dried amorphous SiO2 substrate with exposed, strained silicon sites and 1.4 × 10¹⁴ free OH groups per cm², C atom (bonded to H and 2 C; one of 3 alike) of intact adsorbed pyridine, surface coverage 0.69 nm⁻² by PBEsol ΔSCF on r2SCAN+rVV10 geometries (remark: its lab check passed, but had no case like this; one small patch, and a learned potential made the glass; the surface is metastable, as it has a lower form; less sure, as electrons probably drifted into a level that the hole pulls down) -> core-level C 1s binding energy (from the vacuum level of the adsorbate-free surface, calibrated to one measured line) 292.00 eV